| Compound | Symmetry | System | Theory | Remark | Result |
|---|---|---|---|---|---|
| the aqueous cleavage of the Ge-F bond of Ge(OH)3-F by H2O2 (keeping its O-O bond) | - | 3 further explicit waters, etchant at 1 mol/L, associative path | ωB97M-V/SMD//B3LYP-D4 | this method missed its lab check | in vacuo electronic energy contribution to the free energy of activation at 25 °C -29.7 kJ mol⁻¹; solvation contribution to the Gibbs free energy of activation (implicit solvent, 25 °C) 24.8 kJ mol⁻¹; zero-point vibrational energy (ZPVE) contribution to the Gibbs energy of activation at 25 °C 1.4 kJ mol⁻¹; thermal contribution to the activation enthalpy (excluding zero-point energy) at 25 °C -3.4 kJ mol⁻¹; entropy term (-TΔS) of the free energy barrier at 25 °C 58.6 kJ mol⁻¹ |
| CO2(a) → CO(a) + O(a) on the Al-terminated (110) face of Al3Ti | - | - | harmonic transition-state theory on RPBE//rev-vdW-DF2 | - | log10 of the rate constant of the forward reaction in s⁻¹ at 200 °C 12.3; log10 of the rate constant of the forward reaction in s⁻¹ at 300 °C 12.5; log10 of the rate constant of the forward reaction in s⁻¹ at 400 °C 12.6; log10 of the reverse rate constant in s⁻¹ at 300 °C, per site at unit coverages -1.3; common logarithm of the reaction probability per molecule striking the surface from the gas at 300 °C -3.8 |
| solution-phase oxidation by HO2⁻ of the In–P linkage in In(OH)2(H2O)–PH2 (a cluster mimicking InP, with water as solvent) | - | 3 additional explicit water molecules, 1 M etchant, stepwise oxidation | ωB97M-V/C-PCM//B3LYP-D4 | this method missed its lab check; includes the metal's uptake of water; the metal may hold too few waters | Gibbs free energy change at 25 °C on going from the separated reactants to transition state 4 (breaking of the In-P bond) -342.5 kJ mol⁻¹; ΔG(separated reactants → product complex) at 25 °C -362.2 kJ mol⁻¹ |
| interstitial H near the interfaces of the HfO2/SiO2 stack on Si(001) | - | interface 1 (upper (001) face of Si, against SiO2), 1.0 Å deep in Si, 2 bonded Si neighbours when charged +1, 1 when charged -1 | TASK | one site in one model; shallow levels aren't counted; probably a metastable form; its depth differs with its charge | preferred charge state for a Fermi level at the Si valence-band edge 1 e; equilibrium charge state at E_F = E_C in Si -1 e |
| amorphous indium gallium zinc oxide with an atomic ratio of In:Ga:Zn = 3:1:2 | - | O atom (bonded to 4 In at 2.17 to 2.33 Å), pristine, quenched model 6 | r²SCAN with semicore states | such values missed their lab check; a learned potential made the glass | C_Q (e²qQ/h) of ¹⁷O 4.22 MHz |
| hexagonal Ru | P63/mmc | Pt substituting for Ru at the I1 intrinsic stacking fault on (0001) | r²SCAN | not checked against measurements; the reference site may not be converged | segregation energy at the site closest to the fault plane (negative = bound) -0.262 eV |
| hydrogen interstitial (H_i) in a-In-Ga-Zn-O with In:Ga:Zn = 1:3:6 | - | mean over samples | DD-PBE0 | a learned potential made the glass; not checked against measurements; some of its traps are shallow in r2SCAN, and may ionise in a larger cell | (+1/-1) charge transition level below the conduction band minimum, between the most stable site of each charge state 0.10 eV |
| vacancy of Te beside a vacancy of Te across the layer in free-standing monolayer 2H-WTe2 | - | - | r²SCAN+rVV10 | such values missed their lab check | (0/−) thermodynamic transition level above the valence band edge 1.16 eV; (0/−) thermodynamic transition level below the conduction band edge 0.02 eV; vacuum-referenced (0/-1) charge transition level -3.72 eV; (−/2−) thermodynamic transition level above the valence band edge 1.65 eV; (−/2−) thermodynamic transition level below the conduction band edge -0.48 eV; vacuum-referenced (-1/-2) charge transition level -3.23 eV |
| substitutional Ti at the Ru site 1.3 Å below the Al-terminated RuAl(100) surface | - | - | rev-vdW-DF2 | - | height of the titanium atom over the uppermost atoms of the pristine surface -1.49 angstrom; distance of Ti from the ideal lattice position 0.23 angstrom; shortest Ti–Ru distance 2.55 angstrom; shortest Ti–Al distance 2.67 angstrom; partial charge on Ti from Bader analysis 0.99 e; Δr_max (host atoms) 0.27 angstrom |
| cubic IrLaSi | P213 | structure optimized with r2SCAN | GGA-PBEsol | - | ρ₀λ figure of merit in the constant-mean-free-path approximation 33.7 ×10⁻¹⁶ Ω m² |
| an adlayer of atomic Cl on N-terminated ε-TaN(10-11) | - | 1.12 nm² cell | r²SCAN+rVV10//rev-vdW-DF2 | not checked against measurements | adsorbate formation energy averaged over the layer, 0.9 nm⁻², with the chemical potential set by Cl2(g) -3.65 eV; adsorbate formation energy averaged over the layer, 3.6 nm⁻², with the chemical potential set by Cl2(g) -3.65 eV; adsorbate formation energy averaged over the layer, 5.4 nm⁻², with the chemical potential set by Cl2(g) -3.27 eV; adsorbate formation energy averaged over the layer, 7.1 nm⁻², with the chemical potential set by Cl2(g) -3.06 eV; adsorbate formation energy averaged over the layer, 8.0 nm⁻², with the chemical potential set by Cl2(g) -2.86 eV; adsorbate formation energy averaged over the layer, 8.9 nm⁻², with the chemical potential set by Cl2(g) -2.72 eV |
| 3-layer WSe2 slab with the stacking sequence AbA-CaC-AbA | - | stacking read from the bottom up, capitals denote anions, perpendicular displacement field D/ε0, positive from bottom to top, ions clamped, steps taken as upper minus lower vacuum with the bare field's potential drop subtracted | HSE06 on r²SCAN+rVV10 geometries | not checked against measurements | electrostatic potential jump at a displacement field of -2 V/nm -3300.7 mV; electrostatic potential jump at a displacement field of 0 V/nm 0.0 mV; electrostatic potential jump at a displacement field of 2 V/nm 3300.7 mV |
| InP | F-43m | Ca on In's site at the intrinsic stacking fault on (111), charge -1, relative to its site in the bulk on the polar fault's lower-energy side | r²SCAN (VASP) | not checked against measurements; uncertain by about 0.005 eV from the potential step across the fault | relative energy of the site with local hexagonal stacking 0.4 Å from the fault midplane on the cation-face side -0.065 eV; site energy E_site in hexagonal (ABA) stacking at a distance of 3.0 Å from the central plane of the fault in the anion-face direction -0.036 eV; site energy ΔE in a cubic stacking environment, 3.9 Å from the centre of the planar defect towards the cation-terminated face -0.015 eV; site energy ΔE in a cubic stacking environment, 10.7 Å from the centre of the planar defect towards the cation-terminated face 0.032 eV |
| C40 Si2V | - | (10-11) single crystal, transport along [-12-10], fully diffuse surface scattering (p = 0) | r²SCAN + a Boltzmann size-effect model | not checked against measurements; its bulk resistivity comes from a calculation that missed its lab check | thin-film resistivity at 295 K and 5 nm thickness 87.5 μΩ cm; thin-film resistivity at 295 K and 10 nm thickness 78.2 μΩ cm; thin-film resistivity at 295 K and 20 nm thickness 73.7 μΩ cm |
| gaseous BrCl⁻ | - | doublet, anion of: bromine monochloride | ωB97X-D3(BJ) | - | Br Hirshfeld charge -0.48 e; Cl Hirshfeld charge -0.52 e; Hirshfeld spin population ρ_spin(Br) 0.55; Hirshfeld spin population ρ_spin(Cl) 0.45 |
| H2(ads) → 2 H(ads) on Mo(110) with 7.1 preadsorbed F atoms per nm² | - | cell cross-section 1.12 nm^2 | harmonic transition-state theory on RPBE//rev-vdW-DF2 | the layer rearranges into a higher form than its reference, and a lower one may exist; the saddle has no imaginary mode on a rigid slab; the saddle is mainly another motion than the bond's breaking; the reactant is unbound in this method, so this means little | log10 of the rate constant of the forward reaction in s⁻¹ at 200 °C 11.1; log10 of the rate constant of the forward reaction in s⁻¹ at 300 °C 11.5; log10 of the rate constant of the forward reaction in s⁻¹ at 400 °C 11.7 |
| bare TiN(100) | - | O atom (bonded to C; 6.2 Å above the adsorbate-free surface's top heavy atom) of intact adsorbed Mo(CO)6, coverage 0.86 per nm² | PBEsol ΔSCF on r²SCAN+rVV10 geometries | not checked against measurements; a charge-transfer final state, so the main line may lie higher | core-level shift (CLS) of O 1s, after addition of the surface's pre-adsorption work function, with respect to O bound to C in the free hexacarbonylmolybdenum(0) molecule -3.68 eV |
| gaseous AuMe(CO) | - | name: carbonyl(methyl)gold | ωB97X-D3(BJ) | - | Au Hirshfeld charge 0.21 e; Hirshfeld charge on the CH₃ ligand -0.26 e; carbonyl ligand Hirshfeld charge q(CO) 0.04 e |
| amorphous indium gallium zinc oxide with an atomic ratio of In:Ga:Zn = 2:1:1 | - | Ga atom (bonded to 4 O; to 5 O without the defect; 2.50 Å from the defect) at an O vacancy (charge +2; the missing O was bonded to 2 Ga and 1 Zn; nearest metals Zn at 2.0 Å, Ga at 2.2 Å, Ga at 2.3 Å, Ga at 2.5 Å and Ga at 3.3 Å) | r²SCAN | such values missed their lab check; a learned potential made the glass | ⁷¹Ga quadrupole coupling constant (C_Q) 23.9 MHz; electric field gradient asymmetry parameter 0.32 |
| gas-phase reaction Si(vinyl)4 → SiH(vinyl)3 + C2H2 | - | - | transition-state theory on PBE0-D3(BJ) | not checked against measurements | lg(k∞/s⁻¹) at T = 200 °C -27.8; lg(k∞/s⁻¹) at T = 300 °C -20.6; lg(k∞/s⁻¹) at T = 400 °C -15.5 |
| perovskite PbTiO3 | - | (001) film at -2% biaxial strain, space group P4mm, pseudocubic axes a ≤ b, single domain at 0 K and fixed strain | GGA-PBEsol | the same calculation in r2SCAN+rVV10 missed its lab check; the cell is polar, so this may be a frozen ferroelectric's response; r2SCAN+rVV10 missed a lab check of how strain shifts anatase's soft mode | out-of-plane polarization change ΔP_⊥ under a field of 1 MV/cm applied in the softer sense 2.46 μC/cm2; electrostatic energy density stored at 1 MV/cm in the dielectrically softer direction along the film normal 1.24 J/cm³ |
| Li adatom on free-standing 1L 1H-MoSe2 with a MoSe6 nanopore (one Mo and all six Se bonded to it absent) | - | - | HSE06+rVV10 on r²SCAN+rVV10 geometries | the same calculation in r2SCAN+rVV10 missed its lab check; the empty opening is metastable | −ΔE_ads at the most stable site, relative to the free atom 3.15 eV; energy relative to an adatom on the pristine sheet at its deepest site -1.52 eV |
| cyclo[C(O)CH2CHCHCHCH2CH2CH]_ads → cyclo[C(O)CH2CHCHCHCHCH2CH]_ads + H_ads at the copper (111) surface | - | - | optB88-vdW//rev-vdW-DF2 | not checked against measurements | energy change of the surface reaction, each species adsorbed on its own 0.30 eV |
| AlSb | F-43m | shifted antiphase boundary on (110), after sliding sideways from the ideal structure | r²SCAN | - | excess volume per unit fault area, ΔV/A 0.346 angstrom |
| AlN | - | aluminum-site vanadium, neutral defect with 2 unpaired electrons | GGA-PBEsol | - | on-site force constant of V along the softest direction 12.6 eV/Å²; on-site force constant of V along the intermediate principal axis 21.0 eV/Å²; V self-force constant along the stiffest principal axis 21.0 eV/Å² |
| amorphous InGaZnO4 of low density (5.24 g/cm³) | - | Ga atom (bonded to 5 O; 3.93 Å from the defect) at an O vacancy holding one H (charge +1; as H on metal; the missing O was bonded to 1 In, 1 Ga and 1 Zn; nearest metals In at 2.1 Å, Zn at 2.4 Å, Ga at 3.3 Å, In at 3.5 Å and Zn at 3.7 Å) | HSE06 on r²SCAN geometries | such values missed their lab check; a learned potential made the glass; includes a lasting rearrangement of the glass | ⁷¹Ga quadrupole coupling constant (C_Q) 18.1 MHz |
| (21-30)-oriented 180° domain wall in Zn0.833Mg0.167O with the wurtzite structure | - | kinked IDB*, kink spacing 2½ cells, migrating by kink motion, single random configuration of 216 sites | PBEsol on r²SCAN+rVV10 geometries | not checked against measurements | wall energy 179 mJ/m² |
| AlBr* and N(CH3)2* formation from Al(N(CH3)2)Br* on the Al3Sc(111) surface terminated by aluminum and scandium | - | - | r²SCAN+rVV10//rev-vdW-DF2 | the same calculation in rev-vdW-DF2 missed its lab check; no saddle was found on the path | energy of the highest point on the proposed path relative to the adsorbed reactant 0.73 eV |
| Kr + Os system (two neutral atoms in free space) | - | head-on impact, CM-frame energies, lowest electronic state obtained | scalar-relativistic LDA | not checked against measurements; lacks spin-orbit coupling, which matters here | classical turning point at 1 eV 2.108 angstrom; classical turning point at 3 eV 1.919 angstrom; classical turning point at 10 eV 1.685 angstrom; classical turning point at 30 eV 1.443 angstrom; classical turning point at 100 eV 1.173 angstrom |
| adsorbed layer of fluorine atoms on the mixed Mo–N termination of beta-Mo2N(001) | - | cell cross-section 1.08 nm^2 | rev-vdW-DF2 | - | work function at an adsorbate density of 9.3 nm⁻² 7.08 eV; q_Bader per adsorbate (average, 9.3 nm⁻²) -0.58 e; work function at an adsorbate density of 11.1 nm⁻² 7.63 eV; q_Bader per adsorbate (average, 11.1 nm⁻²) -0.53 e; work function at an adsorbate density of 13.0 nm⁻² 7.78 eV; q_Bader per adsorbate (average, 13.0 nm⁻²) -0.54 e |
| SiClBr2I⁺ → SiClBr2⁺ + I (gas phase) | - | - | ωB97M-V//ωB97X-D3(BJ) | not checked against measurements | 0 K dissociation energy 0.87 eV |
| surface step WCl5* + Si* → WCl4* + SiCl* on the (110) face of tungsten | - | - | harmonic transition-state theory on optB88-vdW//rev-vdW-DF2 | the same calculation in rev-vdW-DF2 missed its lab check on barriers; a lower minimum lies just before the saddle; only an estimate, as no saddle converged | common logarithm of the rate constant of the forward reaction in s⁻¹ per site, at 200 °C and unit coverages 4.9; common logarithm of the rate constant of the forward reaction in s⁻¹ per site, at 300 °C and unit coverages 6.3; common logarithm of the rate constant of the forward reaction in s⁻¹ per site, at 400 °C and unit coverages 7.3 |